Simulation summary

With transition-state theory on RPBE with PBEsol's prefactor, we obtain for one adsorbed iridium atom at a step with a triangular microfacet (B type) on the (111) surface of rhodium (remark: the same calculation in r2SCAN+rVV10 missed its lab check on barriers; the adatom is metastable, as it's lower once it enters or rearranges the surface) an intralayer hop rate per path on the terrace, 25 °C of 1.4e+08 s⁻¹, an intralayer hop rate per path on the terrace, 100 °C of 9.6e+08 s⁻¹, an intralayer hop rate per path on the terrace, 250 °C of 8.7e+09 s⁻¹ and an intralayer hop rate per path on the terrace, 400 °C of 2.9e+10 s⁻¹.
Calculations on the reaction O-H* + HfCl4 → O-HfCl3* + HCl at a full inhibitor layer of trimethoxy(propyl)silane (bound by Si(nPr)(OMe)3 + H* → SiC5H13O2* + CH4O; 1.8 per nm²) on TiN(111) surface with a full O monolayer at bulk-continuation N sites, one in three O present as O-H (1.62 nm² surface unit cell) with r²SCAN+rVV10 (remark: not checked against measurements; other bonds change too; the separated products may be too high) yield a reaction energy including product desorption, relative to the separated reactants of -0.65 eV.
With ωB97M-V//r²SCAN+rVV10, we obtain for the reaction O-Sn(NMe2)3* → O-SnH(NMe2)2* + MeN=CH2 (β-hydride elimination; following O-H* + Sn(NMe2)4 → O-Sn(NMe2)3* + HNMe2; the grafted Sn is bonded to one O of the surface) on hydroxylated α-cristobalite SiO2(101) with 4.9 single silanols per nm² (surface cell area 1.63 nm²) (remark: not checked against measurements; other bonds change too) a reaction energy with products at infinite separation of 1.36 eV, an energy of reaction to the adsorbed products (desorption not included) of 0.41 eV and an energy needed to release the adsorbed product into the gas phase of 0.95 eV.
Calculations on the reaction O-H* + MoO2Cl2 → O-MoOCl2(OH)* at a full inhibitor layer of butylphosphonic acid (bound by BuPO3H2 + OH* → PC4H10O3* + H2O; 4.7 per nm²), less one molecule per cell, on a-Ta2O5 slab with 4.7 surface OH per nm² (1.27 nm² surface unit cell) with optB88-vdW//r²SCAN+rVV10 (remark: not checked against measurements; a surface atom is drawn up, over an unknown barrier; an unconfirmed saddle; one patch of a glass that a learned potential made; the reference layer relaxed to a lower form; the slab has a lower form) yield a saddle-point energy relative to the isolated reactants of 0.91 eV, an activation barrier from the adsorbed state of 2.16 eV and an increase in TS energy caused by the inhibitor, relative to the uninhibited surface, each at its best site of 2.45 eV.
With LAK on r²SCAN geometries, we obtain for a Zn atom (neighbours O at 1.96, 1.97, 1.99 and 2.02 Å; nearest metal In at 2.96 Å; 2.57 Å from the defect) at interstitial H (charge +1; as a hydroxyl; nearest metals Zn at 2.6 Å, Zn at 2.6 Å and In at 3.1 Å) in amorphous InGaZnO4 of low density (4.75 g/cm³) (remark: such values missed their lab check; a learned potential made the glass; the sign means little, as η is near 1) a C_Q (e²qQ/h) of ⁶⁷Zn of -9.4 MHz and an asymmetry parameter of the nuclear quadrupole interaction of 1.
Calculations on an unsupported r-HfO2(111) film (R3, 3 cation layers) (indexed with a = 5.1 Å, b = 5.1 Å, c = 5.1 Å, no adsorbates, positive and negative faces defined by the polarization of the unrelaxed slab) with HSE06 on r²SCAN+rVV10 geometries (remark: not checked against measurements; the film left that phase as it relaxed, and what it became depends on the search; the k-mesh can miss a band edge) yield an IP of the P+ surface of 7.90 eV, an ionization energy (IE) at the face with negative polarization charge of 7.90 eV, an electron affinity of the positive polar surface of 1.94 eV, an EA (negative polar face) of 1.94 eV and a theoretical energy band gap (counting any surface states) of 5.96 eV.
Calculations on interstitial O in amorphous Ga-Zn oxide (Ga:Zn = 5:1) (at a site where it rests at charge 0 as a peroxide ion, with O bonded to Ga at 1.90 Å, and O bonded to Ga at 1.92 Å, Ga at 2.01 Å) with DD-PBE0 (remark: a learned potential made the glass; not checked against measurements, and a related check on crystals missed; one site in one model) yield a (2-/0) CTL below the CBM of 2.15 eV and a (2-/0) CTL above the VBM of 2.51 eV.
Calculations on an In atom (bonded to 6 O; 3.95 Å from the defect) at an O vacancy holding two H (charge +2; as one H on metal and a hydroxyl; the missing O was bonded to 2 Ga and 1 Zn; nearest metals Ga at 1.8 Å, Ga at 1.9 Å, Zn at 2.1 Å, Ga at 2.5 Å and Ga at 3.7 Å) in amorphous In-Ga-Zn oxide (In:Ga:Zn = 2:1:1) with r2SCAN (remark: not checked against measurements; a learned potential made the glass; without the cell's charged background, about 0.2 eV higher per unit of positive charge; with the core hole its sign may differ) yield an initial-state In 1s core-level shift (CLS) from the mean In binding energy in the defect-free film of 0.04 eV and a defect-induced initial-state shift in the In 1s binding energy of the same atom of 0.31 eV.
With LC-ωPBE-D3(BJ)/SMD//B3LYP-D4, we obtain for H2SO4-mediated Ga–As bond scission in the GaAs model cluster Ga(OH)2(H2O)-AsH2 in water (microsolvated by 3 additional H2O, c(preassociated etchant) = 1 mol/L, entering ligand first adds to the metal center) (remark: this method missed its lab check; includes the metal's uptake of water; the metal may hold too few waters) a ΔG of the product complex vs. separated reactants (25 °C) of -40.2 kJ/mol.
With PBE0-D3(BJ)//ωB97X-D3(BJ), we obtain for the gas-phase dissociative ionization e⁻ + Mo(iPrCp)2H → Mo(iPrCp)2 + H⁺ + 2 e⁻ (remark: not checked against measurements) a thermochemical threshold at 0 K of 16.20 eV.
Calculations on dissociative electron attachment to gas-phase LaCl2 yielding LaCl⁻ + Cl with ωB97M-V//ωB97X-D3(BJ) (remark: not checked against measurements) yield a thermochemical threshold at 0 K of 4.29 eV.
With r²SCAN+rVV10, we obtain for a free-standing (010) film of 10 cation layers cut from β (C2/m) Ga2O3 (indexed on a 12.2 × 3.0 × 5.8 Å cell, with 2 × (O replaced by 2 F) on each face per 69 Å² cell) (remark: not checked against measurements) a deviation of the cation interplanar spacing d_1,2 from its bulk value (planes indexed from the higher-vacuum-level surface) of -9.5 %, a deviation of the cation interplanar spacing d_2,3 from its bulk value (planes indexed from the higher-vacuum-level surface) of 4.5 %, a deviation of the cation interplanar spacing d_3,4 from its bulk value (planes indexed from the higher-vacuum-level surface) of -1.5 %, a deviation of the cation interplanar spacing d_4,5 from its bulk value (planes indexed from the higher-vacuum-level surface) of 1.1 %, a deviation of the cation interplanar spacing d_5,6 from its bulk value (planes indexed from the higher-vacuum-level surface) of -0.9 % and a deviation of the cation interplanar spacing d_6,7 from its bulk value (planes indexed from the higher-vacuum-level surface) of 1.0 %.